{"formula": "reaction MoO2Cl2* + Al* → MoO2Cl* + AlCl* on the Mo(321) surface", "xc": "RPBE//rev-vdW-DF2", "remark": "this method puts whole depositions too far uphill", "reaction energy with each species adsorbed separately [eV]": -0.23}
{"formula": "amorphous InGaZnO_x (In/Ga/Zn molar ratio 10/1/1)", "case": "random atom, defect-free", "xc": "r²SCAN ΔSCF", "remark": "not checked against measurements; a learned potential made the glass", "mean O 1s core-level binding-energy shift over 32 sites (relative to the O mean in the defect-free film) [eV]": -0.02, "minimum ΔEB(O 1s) over 32 sites, referenced to the mean for O in the defect-free film [eV]": -0.65, "ΔBE(O 1s) relative to the O mean in the defect-free film (max of 32 sites) [eV]": 0.63, "1-standard-deviation spread of the O 1s XPS chemical shift over 32 sites [eV]": 0.32, "relative O 1s binding energy (O mean in the defect-free film set to zero), mean across the 3 sites with 2 In + 1 Ga coordination [eV]": 0.25, "average O 1s binding energy shift of the 9 O atoms coordinated by 3 In, with respect to the O average in the defect-free film [eV]": -0.28}